Simulation summary

compound	space group	case	theory	remark	axial ⁹¹Zr hyperfine coupling b (A∥ = a + 2b) [MHz]
monoclinic ZrO2	P21/c	Nb on Zr's site, charge -1, spin 1, about C1 symmetry, nucleus: Zr with 7 O at 2.07 to 2.26 Å, 3.43 Å from the atom with the most spin	PBEsol on HSE06 geometries	hardly checked against measurements for such a metal; the isotropic part lacks core polarization	0.21
HZO	Pc	La-Sc pair (LaHf–ScHf), polar orthorhombic phase, Hf and Zr in alternate (001) planes, charge -1, spin 1/2, about C1 symmetry, nucleus: Zr with 7 O at 2.03 to 2.30 Å, 3.96 Å from the atom with the most spin	r2SCAN on HSE06 geometries	this charge is never the stable one; the isotropic part lacks core polarization; in a test radical the isotropic part was over 25% off the all-electron value	-5.73